According to r2SCAN+rVV10, the reaction O-Ta(NMe2)4* + N2H4 → O-Ta(NMe2)3(NHNH2)* + HNMe2 (co-reactant's ligand exchange; following O-H* + Ta(NMe2)5 → O-Ta(NMe2)4* + HNMe2; the grafted Ta is bonded to one O of the surface) on (101) surface of α-cristobalite SiO₂ with 4.9 Q³ silanols per nm² (simulation box cross-sectional area: 1.63 nm2) (remark: not checked against measurements) has a reactant Ead (negative for exothermic adsorption) of -0.82 eV, a reaction energy from separated reactants to separated products of -0.24 eV, a ΔE_rxn (separated reactants → separated products, best site found) of -0.53 eV, a reaction energy from isolated reactants to adsorbed products (before desorption) of -1.33 eV and an energy change on desorption of the product molecule (adsorbed → gas) of 1.09 eV.

At the RPBE//r2SCAN+rVV10 level, the reaction SbH3(g) → SbH2* + H* (dissociative adsorption; SbH2 goes to the Ge adatom and H to the Ge rest atom) at an adatom and the nearest rest atom (bare Ge and bare Ge) on clean (111) surface of germanium in its 2×2 adatom reconstruction (slab model with a 1.66 nm² lateral cell) (remark: not checked against measurements) shows a pre-reaction adsorption energy, negative when bound of 0.14 eV and an energy change on going from the separated reactants to the product of -0.79 eV.

At the r2SCAN+rVV10 level, the etch step ClF(g) → Cl (on the site's neighbour Si and a further Si) + F (on the site's own Si), with the surface's Si-Si parted, and Si-Cl formed (the first reaction of ClF near the Si-Si dimer bond of (*Si)2(*SiCl)SiCl) on Si(100)-(2×1), with one Cl on each dimer atom (1.18 nm² cell) (remark: not checked against measurements) shows an initial-state adsorption energy Ead (negative for binding) of -0.21 eV.

According to HSE06-D3(BJ)//r2SCAN+rVV10 with a CCSD(T) cluster correction, the etch step (*N)2SiF2 + HF(g) → (*N)SiF3 + *NH (HF breaking the Si-N back bond; once the site has reacted with 1 HF) on amorphous Si3N4 with 4.3 NH2 and 4.3 NH per nm² (at the Si that starts bonded to F at 1.59, F at 1.61, N at 1.73 and N at 1.75 Å, whose 1.73 Å bond breaks, 1.16 nm² cell) (remark: not checked against measurements; a proton is already shared or passed in the adsorbed state; one patch of a glass that a learned potential made; one site of one small amorphous model; the surface is metastable, as it has a lower form) has an initial-state adsorption energy Ead (negative for binding) of -0.49 eV.